Calculated properties

alpha-GaN, Ca at the Ga position complexed with Sn at the Ga position, charge +1, spin 1/2, about C1 symmetry, nucleus: N with 4 Ga at 1.92 to 1.96 Å, 2.87 Å from the atom with the most spin
functional: HSE06
isotropic ¹⁴N hfcc: 4.04 MHz
¹⁴N anisotropic hyperfine constant b (A∥ = a + 2b): 3.44 MHz
quadrupolar coupling constant C$_Q$ for nitrogen-14: 0.24 MHz
EFG asymmetry (V$_{xx}$ − V$_{yy}$)/V$_{zz}$: 0.50
spin density integrated over the atom's Voronoi cell: 0.061 electrons
atomic s spin population ρ$_s$ (PAW sphere): 0.002 electrons

h-BN, Mg at the B position complexed with H at an interstitial site, at the measured lattice, charge +1, spin 1/2, about C1 symmetry, nucleus: N with 2 B at 1.41 to 1.42 Å and 1 Mg at 1.96 Å, 2.69 Å from the atom with the most spin
functional: HSE06
isotropic ¹⁴N hfcc: 28.9 MHz
¹⁴N anisotropic hyperfine constant b (A∥ = a + 2b): 11.6 MHz
quadrupolar coupling constant C$_Q$ for nitrogen-14: -1.16 MHz
EFG asymmetry (V$_{xx}$ − V$_{yy}$)/V$_{zz}$: 0.73
spin density integrated over the atom's Voronoi cell: 0.215 electrons
atomic s spin population ρ$_s$ (PAW sphere): 0.013 electrons

sinoite (Si$_2$N$_2$O), N-on-O antisite defect complexed with a N-on-O antisite defect, charge +1, spin 1/2, about Cs symmetry, nucleus: N with 3 Si at 1.71 to 1.74 Å, 3.66 Å from the atom with the most spin, mean of 2 alike
functional: DD-PBE0 on HSE06 geometries
isotropic ¹⁴N hfcc: 2.97 MHz
¹⁴N anisotropic hyperfine constant b (A∥ = a + 2b): 0.60 MHz
quadrupolar coupling constant C$_Q$ for nitrogen-14: -2.20 MHz
spin density integrated over the atom's Voronoi cell: 0.010 electrons

wurtzite AlN [P6$_3$mc], Hf at the Al position complexed with Sc at the Al position, charge -1, spin 1, about Cs symmetry, nucleus: N with 3 Al at 1.86 to 1.87 Å, 1 Sc at 2.13 Å and 1 Hf at 2.79 Å, 2.79 Å from the atom with the most spin
functional: r²SCAN on HSE06 geometries
remark: in a test radical the isotropic part was over 25% off the all-electron value
isotropic ¹⁴N hfcc: 3.84 MHz
¹⁴N anisotropic hyperfine constant b (A∥ = a + 2b): -0.67 MHz